Calculated properties

We ran optPBE-vdW on CrGaS3 [Cmc21, orthorhombic] and found that its energy of formation is -0.82 eV/atom. We ran HSE on Nb3C2 [P4/mbm, tetragonal] and found that its energy of formation is -0.30 eV/atom. We ran r²SCAN on MgAl2B6 [R-3m, rhombohedral] and found that its energy of formation is -0.14 eV/atom. We ran AM05 on InAl4P4As [R3m, rhombohedral] (remark: doubtful: it includes the strain energy of another functional's geometry) and found that its energy of formation is -0.43 eV/atom. We ran SevenNet-l3i5 (machine-learned potential) on CaMgBiH [P4/nmm, tetragonal] and found that its energy of formation is -0.49 eV/atom. When TaNbW2BC [P1, triclinic] is calculated with r²SCAN, the energy of formation is -0.36 eV/atom. We ran WC on CaPbO3 [C2/m] (remark: doubtful: it includes the strain energy of another functional's geometry) and found that its energy of formation is -1.77 eV/atom. We ran HSE on PbTi2O5 [C2, monoclinic] and found that its energy of formation is -2.68 eV/atom.